Rb4IrO4 (C2/m, monoclinic), (010) face, film 12.9 angstroms in thickness
functional: HSE03
theoretical band gap: 1.4 eV